First-principles data

DFT (r2SCAN) predicts that BaCa2Mg2Sn2 (R-3m) has a lattice parameter a of 5.084 Å and a lattice constant c of 29.20 Å.